DFT results

* Ga2Zn2Sr in P4/nmm: r2SCAN mass density 5.888 g/cm^3, average nearest-neighbour interatomic distance 2.716 angstrom, a 4.308 angstrom, lattice constant c 10.88 angstrom, average distance from the Zn site to its first coordination shell 2.589 angstrom
* ordered AgIn0.5Ga0.5S2 in I-42m: r2SCAN mass density 4.784 g/cm^3, average nearest-neighbour interatomic distance 2.383 angstrom, a 5.499 angstrom, lattice constant c 12.13 angstrom, ⟨d_NN⟩ (Ag site, 4-fold coordination) 2.546 angstrom
* CdHgSe2 in Fd-3m: r2SCAN mass density 8.361 g/cm^3, average nearest-neighbour interatomic distance 2.849 angstrom, a 11.44 angstrom
* ordered In0.5Ga0.5Sb0.5As0.5 in Pm: r2SCAN mass density 5.511 g/cm^3, average nearest-neighbour interatomic distance 2.577 angstrom, a 7.515 angstrom, lattice parameter b 4.327 angstrom, lattice constant c 10.60 angstrom, conventional unit-cell parameter β 90.44 degrees
* Al3Pt2 in P6_3/mmc: r2SCAN mass density 9.224 g/cm^3, average nearest-neighbour interatomic distance 2.512 angstrom, a 3.912 angstrom, lattice constant c 12.80 angstrom, average distance from the Al site to its first coordination shell 2.569 angstrom; vs experiment: Al3Pt2 (phase not stated): density 9.862 g/cm³ (phase stable below 1794 K, X-ray)
* Cd3IrTa4 in Pmmm: r2SCAN mass density 14.65 g/cm^3, average nearest-neighbour interatomic distance 2.851 angstrom, a 4.151 angstrom, lattice parameter b 4.256 angstrom, lattice constant c 8.041 angstrom, ⟨d_NN⟩ (Cd site, 12-fold coordination) 2.945 angstrom
* Co2Ru3Ni in Amm2: r2SCAN mass density 10.81 g/cm^3, average nearest-neighbour interatomic distance 2.554 angstrom, a 4.150 angstrom, lattice parameter b 2.630 angstrom, lattice constant c 13.50 angstrom, ⟨d_NN⟩ (Ni site, 12-fold coordination) 2.573 angstrom
* PtCoFe9Mn in I4/mmm, I4/mmm order with 100% unlike pairs: r2SCAN mass density 9.185 g/cm^3, average nearest-neighbour interatomic distance 2.496 angstrom, a 5.817 angstrom, lattice constant c 17.34 angstrom
* Al3Ti2In2Sb7 in R3m: r2SCAN mass density 4.986 g/cm^3, average nearest-neighbour interatomic distance 2.722 angstrom, a 4.520 angstrom, lattice constant c 71.08 angstrom, ⟨d_NN⟩ (Ti site, 4-fold coordination) 2.781 angstrom
* FeRhSr2Si2 in P-4m2: r2SCAN mass density 4.432 g/cm^3, average nearest-neighbour interatomic distance 2.629 angstrom, a 4.084 angstrom, lattice constant c 8.766 angstrom, ⟨d_NN⟩ (Fe site, 4-fold coordination) 2.318 angstrom
* YbNaCs2I6 in Fm-3m: HSE06 mass density 4.428 g/cm^3, average nearest-neighbour interatomic distance 3.257 angstrom, a 12.24 angstrom, ⟨d_NN⟩ (I site, 2-fold coordination) 3.061 angstrom
* V2WC in Cmcm: r2SCAN mass density 10.93 g/cm^3, average nearest-neighbour interatomic distance 2.209 angstrom, a 3.025 angstrom, lattice parameter b 8.668 angstrom, lattice constant c 6.899 angstrom, ⟨d_NN⟩ (W site, 15-fold coordination) 2.720 angstrom
* VHfBaSrO6 in F-43m, spins alternating (001) planes: PBEsol mass density 7.199 g/cm^3, average nearest-neighbour interatomic distance 2.119 angstrom
* Ga4Ni3CoIr4Fe2Ti2 in Fmm2: PBEsol mass density 12.10 g/cm^3, average nearest-neighbour interatomic distance 2.544 angstrom, a 7.714 angstrom, lattice parameter b 7.719 angstrom, lattice constant c 13.74 angstrom, ⟨d_NN⟩ (Ti site, 12-fold coordination) 2.652 angstrom
* Pb5SnS2Se4 in C2/m: r2SCAN mass density 7.544 g/cm^3, average nearest-neighbour interatomic distance 3.005 angstrom, a 18.76 angstrom, lattice parameter b 4.300 angstrom, lattice constant c 8.605 angstrom, conventional unit-cell parameter β 103.3 degrees
* ordered Y2Si0.5Ge0.5S in Cmmm: r2SCAN mass density 4.644 g/cm^3, average nearest-neighbour interatomic distance 2.848 angstrom, a 8.081 angstrom, lattice parameter b 11.40 angstrom, lattice constant c 4.040 angstrom, ⟨d_NN⟩ (S site, 6-fold coordination) 2.855 angstrom
* Ni4Fe3Nb2 in C2/m: PBEsol mass density 9.089 g/cm^3, average nearest-neighbour interatomic distance 2.499 angstrom, a 8.270 angstrom, lattice parameter b 3.581 angstrom, lattice constant c 7.728 angstrom, conventional unit-cell parameter β 110.1 degrees
* CdMnSrP in P4/nmm: r2SCAN mass density 4.874 g/cm^3, average nearest-neighbour interatomic distance 2.761 angstrom, a 4.072 angstrom, lattice constant c 11.75 angstrom, ⟨d_NN⟩ (Cd site, 4-fold coordination) 2.879 angstrom
* W3NbS4Te4 in Pm: r2SCAN+D3(BJ) mass density 7.995 g/cm^3, average nearest-neighbour interatomic distance 2.522 angstrom, a 5.838 angstrom, lattice parameter b 3.356 angstrom, lattice constant c 13.60 angstrom, conventional unit-cell parameter β 90.31 degrees
* UPdBi2 in P4/nmm: PBEsol mass density 13.27 g/cm^3, average nearest-neighbour interatomic distance 2.997 angstrom, a 4.530 angstrom, lattice constant c 9.301 angstrom, average distance from the Bi site to its first coordination shell 3.155 angstrom
* MgMn4Se2Te3 in I-4m2, spins alternating (100) planes: r2SCAN mass density 4.468 g/cm^3, average nearest-neighbour interatomic distance 2.631 angstrom
* ordered GaCl0.5Br2.5 in Pm: HSE06+D3 mass density 3.201 g/cm^3, average nearest-neighbour interatomic distance 2.218 angstrom, a 6.943 angstrom, lattice parameter b 7.099 angstrom, lattice constant c 6.957 angstrom, conventional unit-cell parameter β 119.6 degrees
* CuPt9Cr2 in I4/mmm, I4/mmm order with 67% unlike pairs: PBEsol mass density 18.66 g/cm^3, average nearest-neighbour interatomic distance 2.714 angstrom, a 5.447 angstrom, lattice constant c 23.08 angstrom
* RuLaNa2O6 in Fm-3m: r2SCAN mass density 4.253 g/cm^3, average nearest-neighbour interatomic distance 2.139 angstrom, a 8.418 angstrom, ⟨d_NN⟩ (Na site, 12-fold coordination) 2.985 angstrom
* ZrMoSnS6 in Cm: r2SCAN+D3(BJ) mass density 4.351 g/cm^3, average nearest-neighbour interatomic distance 2.478 angstrom, a 13.12 angstrom, lattice parameter b 3.516 angstrom, lattice constant c 8.512 angstrom, conventional unit-cell parameter β 104.4 degrees
* GeGa2Te4 in R-3m: r2SCAN+rVV10 mass density 6.319 g/cm^3, average nearest-neighbour interatomic distance 2.785 angstrom, a 4.051 angstrom, lattice constant c 40.08 angstrom, ⟨d_NN⟩ (Ga site, 6-fold coordination) 2.878 angstrom
* ordered PbZr0.5Ti0.5N2 in P4mm: HSE06 mass density 8.301 g/cm^3, average nearest-neighbour interatomic distance 2.076 angstrom, a 3.958 angstrom, lattice constant c 7.784 angstrom, average distance from the Pb site to its first coordination shell 3.010 angstrom
* BTl3Al3Sb7 in R3m: r2SCAN mass density 5.947 g/cm^3, average nearest-neighbour interatomic distance 2.671 angstrom, a 4.423 angstrom, lattice constant c 76.99 angstrom, ⟨d_NN⟩ (Tl site, 4-fold coordination) 2.824 angstrom
* PtPd3Mo4 in Fmm2: r2SCAN mass density 12.38 g/cm^3, average nearest-neighbour interatomic distance 2.723 angstrom, a 5.449 angstrom, lattice parameter b 8.930 angstrom, lattice constant c 9.905 angstrom, ⟨d_NN⟩ (Mo site, 12-fold coordination) 2.773 angstrom
* Cd2SO4 in P2/c: r2SCAN+D3(BJ) mass density 4.726 g/cm^3, average nearest-neighbour interatomic distance 1.715 angstrom, a 6.269 angstrom, lattice parameter b 4.359 angstrom, lattice constant c 8.252 angstrom, conventional unit-cell parameter β 90.20 degrees
* Hf3RuCoSi4 in Cm: r2SCAN mass density 9.647 g/cm^3, average nearest-neighbour interatomic distance 2.432 angstrom, a 9.955 angstrom, lattice parameter b 3.918 angstrom, lattice constant c 7.544 angstrom, conventional unit-cell parameter β 109.1 degrees
* MoBa3N3 in Cmcm: r2SCAN mass density 5.826 g/cm^3, average nearest-neighbour interatomic distance 2.257 angstrom, a 9.247 angstrom, lattice parameter b 11.42 angstrom, lattice constant c 5.937 angstrom, ⟨d_NN⟩ (Ba site, 5-fold coordination) 2.929 angstrom